DFT results

transition-state theory with Eckart tunneling on CCSD(T)//ωB97X-D3(BJ) run on exchange reaction SiH₂Cl₂(g) + Al(CH₃)₃(g) → SiH₂ClCH₃(g) + Al(CH₃)₂Cl(g) (remark: not checked against measurements) finished: log10 rate constant (cm3 molecule-1 s-1, 100 °C, high-P limit) = -25.4, log10 rate constant (cm3 molecule-1 s-1, 200 °C, high-P limit) = -23.2, log10 rate constant (cm3 molecule-1 s-1, 300 °C, high-P limit) = -21.7, log10 rate constant (cm3 molecule-1 s-1, 400 °C, high-P limit) = -20.6